vdW-DF2 run on trigonal ordered Cd0.5Zn0.5S0.625Te0.375 in P3m1, #156, neutral V_Zn (next to 3 S and 1 Te), supercell of 48 atoms (remark: doubtful: the moment doesn't fit the electron count, so bands are partly filled on this k-mesh) finished: total spin moment ms of the cell = 1.109 μ_B, largest local magnetic moment (spin contribution) = 0.125 μ_B
DFT-HSE06 run on cubic barium silicide in P4_332, #212, Mn_Si, 1/16 substitution (remark: doubtful) finished: total spin moment ms of the cell = 5 μ_B
PBEsol+D3 run on wurtzite magnesium selenide in P6_3mc, #186, C_Se, 1/24 substitution finished: total spin moment ms of the cell = 2 μ_B
DFT-r2SCAN run on Tl2InBiBr6 in R3, neutral H interstitial, 30-atom cell finished: total spin moment ms of the cell = 1 μ_B, largest local magnetic moment (spin contribution) = 0.295 μ_B
r2SCAN+rVV10 run on orthorhombic Cs2GeAs2 in Ibam, #72, Te_As, 1/12 substitution finished: total spin moment ms of the cell = 1 μ_B, largest local magnetic moment (spin contribution) = 0.123 μ_B
DFT-r2SCAN run on rhombohedral Y3AlO6 in R-3, #148, neutral V_Y, supercell of 40 atoms finished: total spin moment ms of the cell = 3 μ_B, largest local magnetic moment (spin contribution) = 0.574 μ_B
HISS run on cubic CuCoCr4S8 in F-43m, #216, neutral V_S (next to 3 Cr and 1 Cu), supercell of 28 atoms finished: total spin moment ms of the cell = 30 μ_B, largest local magnetic moment (spin contribution) = 3.057 μ_B
BEEF-vdW run on Mg2Cd2S3Te in P3m1, P substituting for Te, 1 in 4 (remark: doubtful: the moment doesn't fit the electron count, so bands are partly filled on this k-mesh) finished: total spin moment ms of the cell = 0.557 μ_B, largest local magnetic moment (spin contribution) = 0.099 μ_B
DFT-r2SCAN run on rhombohedral Sr3InCrO6 in R-3c, #167, Tl_In, 1/4 substitution (remark: not the ground state) finished: total spin moment ms of the cell = 12 μ_B, largest local magnetic moment (spin contribution) = 2.543 μ_B
LAK run on tetragonal magnesium aluminum oxide in I4_1/amd, #141, As_Mg, 1/4 substitution finished: total spin moment ms of the cell = 1 μ_B, largest local magnetic moment (spin contribution) = 0.412 μ_B
DFT-HSE06 run on rhombohedral Mn3Fe3Ni in R3m, #160, neutral V_Fe (next to 6 Fe, 5 Mn and 3 Ni), supercell of 28 atoms (remark: doubtful) finished: total spin moment ms of the cell = 83.6 μ_B
DFT-PBEsol run on monoclinic In7P4As2Sb in Cm, #8, neutral In_P (site 4 of 4), supercell of 42 atoms (remark: doubtful: the moment doesn't fit the electron count, so bands are partly filled on this k-mesh) finished: total spin moment ms of the cell = 1.096 μ_B, largest local magnetic moment (spin contribution) = 0.119 μ_B
optB88-vdW run on monoclinic Ba2LaNbO6 in C2/m, #12, In_Nb, 1/4 substitution (remark: doubtful: the moment doesn't fit the electron count, so bands are partly filled on this k-mesh) finished: total spin moment ms of the cell = 1.852 μ_B, largest local magnetic moment (spin contribution) = 0.179 μ_B
DFT-r2SCAN run on orthorhombic Sc4In3N7 in Imm2, #44, O_N (site 3 of 7), 1/14 substitution (remark: doubtful) finished: total spin moment ms of the cell = 0.140 μ_B, largest local magnetic moment (spin contribution) = 0.017 μ_B
r2SCAN+rVV10 run on tetragonal Ba5Bi2O2 in P4/mmm, #123, neutral V_O, supercell of 36 atoms (remark: doubtful: the moment doesn't fit the electron count, so bands are partly filled on this k-mesh) finished: total spin moment ms of the cell = 1.452 μ_B, largest local magnetic moment (spin contribution) = 0.034 μ_B
rev-vdW-DF2 run on tetragonal Rb2CrH5 in P4/mmm, #123, Cd_Cr, 1/4 substitution (remark: not the ground state) finished: total spin moment ms of the cell = 10 μ_B, largest local magnetic moment (spin contribution) = 2.899 μ_B
DFT-PBEsol run on monoclinic lanthanum monosilicate in P2_1/c, #14, B_Si, 1/4 substitution finished: total spin moment ms of the cell = 1 μ_B, largest local magnetic moment (spin contribution) = 0.392 μ_B
DFT-PBEsol run on trigonal ordered Sn0.0625Ge0.75Si0.1875 in P3m1, #156, As_Si (site 2 of 3), 1/9 substitution (remark: doubtful) finished: total spin moment ms of the cell = 0.378 μ_B, largest local magnetic moment (spin contribution) = 0.031 μ_B
DFT (LDA) run on α-germanium(IV) nitride, Mn_Ge (site 2 of 2), 1/12 substitution finished: total spin moment ms of the cell = 3 μ_B, largest local magnetic moment (spin contribution) = 2.752 μ_B
r2SCAN+D3(BJ)-ATM run on trigonal ordered Ba0.5Sr0.5Al2O4 in P-31m, #162, neutral V_Al, supercell of 42 atoms finished: total spin moment ms of the cell = 3 μ_B, largest local magnetic moment (spin contribution) = 0.706 μ_B
DFT-r2SCAN run on ilmenite-type calcium tin oxide, Sc_Sn, 25% Sc doping finished: total spin moment ms of the cell = 1 μ_B, largest local magnetic moment (spin contribution) = 0.181 μ_B
r2SCAN+D3(BJ) run on orthorhombic ordered Rb0.5K0.5AuS in Amm2, #38, As_S (6-fold site), 1/8 substitution finished: total spin moment ms of the cell = 1 μ_B, largest local magnetic moment (spin contribution) = 0.341 μ_B
DFT-HSE06 run on orthorhombic MnGa2SbO8 in Cmmm, #65, Zn_Ga, 1/4 substitution finished: total spin moment ms of the cell = 3 μ_B, largest local magnetic moment (spin contribution) = 2.919 μ_B
DFT-r2SCAN run on tetragonal Rb3NiO2 in P4_2/mnm, #136, Rh_Ni, 1/4 substitution (remark: doubtful: two programs disagree under PBEsol) finished: total spin moment ms of the cell = 5 μ_B, largest local magnetic moment (spin contribution) = 1.173 μ_B